First-principles data

## Ag2TlBiCl6 (space group R3, no. 146), biaxially strained by +3% in the (0001) plane, cell otherwise fixed
DFT-r2SCAN results
lowest optical-branch frequency at the BZ center (negative for an imaginary mode): 30.46 1/cm
average ε∞: 3.774
polarization-averaged long-wavelength refractive index: 1.943
birefringence n∥ − n⊥ relative to the optic axis: -0.055

## ScPtPdIn (space group Imm2, no. 44)
DFT-HSE06 results
density of states N(E) averaged over approximately EF ± 0.4 eV: 0.383 states/eV per atom

## CsNO2 (space group C2, no. 5)
DFT-PBEsol results
computed lowest direct bandgap: 2.610 eV

## HgBeZn2S4 (space group R3m)
DFT-r2SCAN results
crystal density: 4.948 g/cm³
average distance from each atom to its closest neighbor: 2.266 Å
cell parameter a: 3.784 Å
cell length c: 38.05 Å
average Hg-site bond length (4 nearest neighbors): 2.516 Å